Simulation summary

Within r²SCAN, Zn2SnPbTe4 (space group I-4) (remark: without LO-TO splitting) is found to have a top zone-centre optical mode of 166 cm⁻¹.

orthorhombic InLaO3 was studied in r²SCAN (remark: without LO-TO splitting), where its top zone-centre optical mode equals 611 cm⁻¹.